Calculated properties

One impact of a neutral 15 eV Ar atom on Si(100)-(2×1) surface with all dimers doubly occupied by H (one per dimer atom) (normally incident, offset 0.1 Å from the centre of the widest interatomic gap at the top, straight-line path 1.91 Å from one Si 1.2 Å below the top and 0.15 Å from a second Si 2.5 Å below the top, T_s = 0 K, at maximum projectile force) was studied in HSE06 on r2SCAN geometries (remark: not checked against measurements; one trajectory, not a mean), where its E_pot − E_pot(slab at rest, projectile at ∞) equals 9.44 eV.